Computed values

spinel cadmium indium oxide (Fd3̄m, No. 227) by PBEsol+D3(BJ) (remark: without LO-TO splitting) -> highest-frequency Γ mode without LO–TO splitting 595 cm-1
ScZrIn (I4mm, No. 107) by HSE06 (remark: without LO-TO splitting) -> highest-frequency Γ mode without LO–TO splitting 241 cm-1
B₂PSb (R3m, No. 160) by PBEsol (remark: without LO-TO splitting) -> highest-frequency Γ mode without LO–TO splitting 779 cm-1
TeCl₃ (Cm, No. 8), at p = 6 GPa by LDA (remark: without LO-TO splitting) -> highest-frequency Γ mode without LO–TO splitting 326 cm-1
Ra₂AsI (R3̄m, No. 166) by rev-vdW-DF2 (remark: without LO-TO splitting) -> highest-frequency Γ mode without LO–TO splitting 128 cm-1
Na₂Li₂Cd₂Se₃S (C2, No. 5) by PBEsol (remark: without LO-TO splitting) -> highest-frequency Γ mode without LO–TO splitting 371 cm-1
Ti4TaV3Mn2 (Amm2) by PET-OMAD-S (machine-learned potential) (remark: without LO-TO splitting) -> highest-frequency Γ mode without LO–TO splitting 297 cm-1
TaPt₂SSe₅ (P3m1, No. 156), -1.6% (0001) biaxial strain by r2SCAN+D3(BJ) (remark: without LO-TO splitting) -> highest-frequency Γ mode without LO–TO splitting 332 cm-1